Calculated properties

H2O(ads) → OH(ads) + H(ads) on acetylacetonate-covered Ir(111) (3.1 ligands/nm²), 1.61 nm² cell, acac: acetylacetonate; rev-vdW-DF2 (remark: the layer has a lower arrangement that the search missed; the barrier may be too high, as the path starts above the reactants' lowest state; counts from the reactant's rearranged layer; the top may be too high, as its layer is in a higher form than the reactant's; the search may have missed a lower arrangement of the layer); O-H bond length in the transition state (breaking bond) 1.42 Å; ν_imag of the transition state (magnitude, slab frozen) 1055 cm⁻¹; transition-state net Bader charge of the adsorbate -0.22 e; zero-point energy correction to the forward activation energy -0.20 eV
ALD surface step H2O* + Cl* → HCl* + OH* on Mo(110) with 8.9 nm⁻² of preadsorbed Cl, 1.12 nm² cell; rev-vdW-DF2 (remark: the layer rearranges into a higher form than its reference, and a lower one may exist); O-H bond length in the transition state (breaking bond) 1.12 Å; forming H-Cl bond distance at the TS 1.68 Å; ν_imag of the transition state (magnitude, slab frozen) 69 cm⁻¹; transition-state net Bader charge of the adsorbate -0.65 e; zero-point energy correction to the forward activation energy -0.02 eV
elementary step *OH → *H + *O on the Al/Ru-terminated (110) surface of RuAl; rev-vdW-DF2; O-H bond length in the transition state (breaking bond) 1.39 Å; ν_imag of the transition state (magnitude, slab frozen) 1194 cm⁻¹; transition-state net Bader charge of the adsorbate -1.17 e; zero-point energy correction to the forward activation energy -0.15 eV